Calculated properties

transition-state theory on rev-vdW-DF2//r²SCAN+rVV10 run on hydrogen-passivated silicon (110) surface outside the reaction site, reaction PH3(g) → PH2* + H* (dissociative adsorption) at two bonded surface atoms (bare Si and bare Si), 1.25 nm² cell (remark: r2SCAN+rVV10 missed its lab check on barriers) finished: log10 r (r in s⁻¹ per free site), from the gas phase at 1 Torr and 400 °C = 4.7, log10 r (r in s⁻¹ per free site), from the gas phase at 1 Torr and 600 °C = 4.2, log10 r (r in s⁻¹ per free site), from the gas phase at 1 Torr and 800 °C = 3.9, log10 r (r in s⁻¹ per free site), from the gas phase at 1 Torr and 1000 °C = 3.7, log k (base 10, s⁻¹) referenced to the adsorbed state, T = 400 °C = 9.1, log k (base 10, s⁻¹) referenced to the adsorbed state, T = 600 °C = 10.0
transition-state theory on r²SCAN+rVV10 run on hydroxylated α-cristobalite SiO₂(101) (4.9 OH/nm², single silanols), etch step (*O)3SiF + HBr(g) → (*O)2SiBrF + *OH (HBr breaking the Si-O back bond), 1.63 nm² cell (remark: this method missed its lab check on barriers) finished: log₁₀ of the barrier-crossing rate (s⁻¹ per free site) from the gas phase at 25 °C and 1 Torr = -17.4, log₁₀ of the barrier-crossing rate (s⁻¹ per free site) from the gas phase at 250 °C and 1 Torr = -9.1, log₁₀ of the barrier-crossing rate (s⁻¹ per free site) from the gas phase at 600 °C and 1 Torr = -4.5, decadic logarithm of the barrier-crossing rate constant in s⁻¹ from the adsorbed state at 25 °C = -11.9, decadic logarithm of the barrier-crossing rate constant in s⁻¹ from the adsorbed state at 250 °C = -1.7, decadic logarithm of the barrier-crossing rate constant in s⁻¹ from the adsorbed state at 600 °C = 3.7